We ran DFT (LDA) on Ca2NaOSb (P4/mmm, #123) and found that its bulk modulus B is 63 GPa. We ran PET-OMat-S (machine-learned potential) on Al3BInP5 (R3m, #160) and found that its bulk modulus B is 82 GPa. When TlPN2 (Fd-3m) is calculated with PET-MAD-S 1.6 (machine-learned potential), the bulk modulus B is 199 GPa. We ran PET-OMAD-S+D3(BJ) (machine-learned potential) on BiBr2S2Sb (P-1, #2) and found that its bulk modulus B is 35 GPa. We ran DFT (PBEsol) on Ge2HfO8Sn (Cmmm, #65) and found that its bulk modulus B is 218 GPa. When B3Cr (R-3m, #166) is calculated with DFT (PBEsol), the bulk modulus B is 267 GPa. We ran DFT (PBEsol) on CdYZn4 (P6/mmm) and found that its bulk modulus B is 78 GPa. We ran DFT (PBEsol) on GaLiPdTi (F-43m, #216) and found that its bulk modulus B is 131 GPa. We ran MACE-MPA-0 (machine-learned potential) on AuCs2NaO (P4/mmm, #123) and found that its bulk modulus B is 17 GPa. We ran DFT (PBEsol) on CsNaSeF6 (P312) and found that its bulk modulus B is 20 GPa. When AuCr2Ir5 (I4/mmm, #139) is calculated with MACE-MPA-0 (machine-learned potential), the bulk modulus B is 282 GPa. We ran AFQMC on GaP and found that its bulk modulus B is 98 GPa. In the lab, GaP (F-43m) shows a bulk modulus of 88 GPa (293 K).